Crystal  Space group  Method  Remark  Energy of mixing from Sr2ScSbO6 and Ba2ScSbO6 in the C2/m structure [meV/atom]
BaSrScSbO6  #8  LDA  doubtful: it includes the strain energy of another functional's geometry  13.49